DFT results

a free-standing (112) film of 8 cation layers cut from tetragonal (P42/nmc) HfO2 (indexed on a 3.6 × 3.6 × 5.2 Å cell, with 1 NH3 taken up on each face per 36 Å² cell) was studied in PBEsol on r2SCAN+rVV10 geometries (remark: not checked against measurements; it may have no barrier to the lower form; sensitive to the arrangement of H; only metastable), where its magnitude of the vacuum-level step across the film equals 0.02 eV.